[DFT (r2SCAN)] Sc-V-Ru compound Sc₅VRu₆ (space group #65): interband contribution to ε2 at 3 eV = 17, interband contribution to ε2 at 5 eV = 16
[DFT (r2SCAN)] Ca-Pt compound Ca₂Pt₃ (space group #64): free-carrier plasma frequency = 3.43 eV, RMS Fermi velocity = 5.89 ×10⁵ m/s, product of resistivity and mean free path = 26.1 ×10⁻¹⁶ Ω m², minimum plasma frequency = 2.27 eV, maximum plasma frequency = 4.39 eV, resistivity × MFP along the best axis = 17.4 ×10⁻¹⁶ Ω m²
[DFT (r2SCAN)] Y-Zn-Al compound Y₃Zn₂Al (space group #123): Vzz(Zn) = 0.59 ×10²¹ V/m², quadrupole asymmetry parameter for zinc = 0.00, Zn quadrupolar coupling constant CQ (absolute value) = 1.73 MHz, highest ν_NQR(Zn) = 0.518 MHz, Vzz(Al) = -1.03 ×10²¹ V/m², quadrupole asymmetry parameter for aluminum = 0.00
[DFT (r2SCAN)] CaIrGa6 (space group P4/mmm): 5d orbital population per Ir atom (occupied states) = 8.2, centroid of the occupied Ir 5d PDOS (EF = 0) = -2.89 eV, 4s orbital population per Ga atom (occupied states) = 1.1, centroid of the occupied Ga 4s PDOS (EF = 0) = -6.75 eV, 4p orbital population per Ga atom (occupied states) = 2.2, centroid of the occupied Ga 4p PDOS (EF = 0) = -3.65 eV
[DFT (r2SCAN)] Hf₂IrGe (hafnium iridium germanide) (space group #11): density of states at the Fermi level = 0.66 per eV per atom
[DFT (r2SCAN)] K₄IrO₆ (potassium iridium oxide) (space group #167): mean atomic volume = 16.9 A^3/atom
[DFT (r2SCAN)] La₃N₂Cl (space group #194): Vzz(N) = 0.85 ×10²¹ V/m², quadrupole asymmetry parameter for nitrogen = 0.00, N quadrupolar coupling constant CQ (absolute value) = 0.422 MHz, highest ν_NQR(N) = 0.316 MHz, Vzz(Cl) = 2.63 ×10²¹ V/m², quadrupole asymmetry parameter for chlorine = 0.00
[hybrid DFT (HSE06)] Na2YMoO4(PO4) (space group Ibca): theoretical band gap Eg = 5.76 eV